{"compound": "silicon ditelluride", "space_group": "P63/mmc", "method": "HSE06", "calculated band gap [eV]": 0.00}
{"compound": "ordered W0.5Mo0.5S1.5Se0.5", "system": "nanosheet", "method": "WC", "calculated band gap [eV]": 1.68}
{"compound": "AgCuIn2S4", "space_group": "I-42m", "system": "shear strain of +1.12% between the [001] and [110] directions", "method": "vdW-DF-cx", "calculated band gap [eV]": 0.00}
{"compound": "CdHg3Te4", "space_group": "Pmn21", "system": "-0.75% biaxial strain in the (001) plane", "method": "HSE06", "calculated band gap [eV]": 0.33}
{"compound": "Mg3Se2Te", "space_group": "Immm", "method": "LDA", "calculated band gap [eV]": 0.72}
{"compound": "NiPd2Sn4", "space_group": "Cm", "system": "-4.5% biaxial strain in the (010) plane, other dimensions held", "method": "r2SCAN", "calculated band gap [eV]": 0.00}
{"compound": "2H-copper(I) aluminate", "space_group": "P63/mmc", "method": "QSGW", "calculated band gap [eV]": 4.44}
{"compound": "AlO8RbSe2", "space_group": "P-3m1", "system": "P = 12 GPa", "method": "B1WC", "calculated band gap [eV]": 5.24}
{"compound": "InLu5N6", "space_group": "C2/m", "system": "lattice fixed to that of LaLu5N6", "method": "HSEsol", "calculated band gap [eV]": 1.78}
{"compound": "Ni2AgCu2In", "space_group": "P-6m2", "method": "optB88-vdW", "calculated band gap [eV]": 0.00}
{"compound": "3R-WS2", "space_group": "R3m", "system": "+1.5% uniaxial strain along [1-100]", "observed": "unstrained WS2 (3R, R3m): optical gap 2.07 eV", "method": "M06-2X", "calculated band gap [eV]": 3.62}
{"compound": "CsCl-type MnPd", "system": "+2.4% equibiaxial strain in (001), other strain components zero", "observed": "unstrained MnPd (P4/mmm): band gap 0 eV (metallic, no gap)", "method": "OFR2", "remark": "not the ground state", "calculated band gap [eV]": 0.00}